hybrid DFT (HSE06) run on orthorhombic YF3 (Pnma), interstitial P finished: dNN(P–Y) at q = -4 = 2.70 Å, dNN(P–Y) at q = -5 = 2.66 Å